| Formula | Symmetry | System | Method | a_iso(¹⁷O) [MHz] | ¹⁷O anisotropic HFCC A_aniso (A∥ = A_iso + 2A_aniso) [MHz] | ¹⁷O nuclear quadrupole coupling e²Qq/h [MHz] | η_EFG | Voronoi spin population of the atom [electrons] | p-orbital spin population in the atom's PAW sphere [electrons] |
|---|---|---|---|---|---|---|---|---|---|
| α-quartz SiO2 | P3221 | interstitial C, charge -1, spin 1/2, about C1 symmetry, nucleus: O with 2 Si at 1.61 to 1.63 Å, 2.87 Å from the atom with the most spin, the lower in isotropic coupling's size of 2 such | HSE06 | -3.67 | -1.53 | -5.25 | 0.27 | 0.011 | 0.006 |